Calculated properties

* intermetallic IrSn$_{4}$ (No. 68), +2% uniaxial strain along [001], other dimensions held: r2SCAN mean distance to the nearest neighbour 2.764 Å, shortest distance from Ir to its first shell of neighbours 2.764 Å, longest distance from Ir to its first shell of neighbours 2.789 Å
* CaCoAgSi2 (I-4m2): HSE06 transverse speed of sound in a polycrystal 3.256 km/s, elastic Debye temperature 411.4 K